Al1 Cd1 In3 O8 Zn1 in R3m, rhombohedral
functional: r²SCAN+rVV10
remark: doubtful: the cell and its end members may not have kept one structure
energy of mixing ΔE_mix (reference states: CdZnIn4O8 and CdZnAl4O8, both in space group R3m): 58.27 meV per atom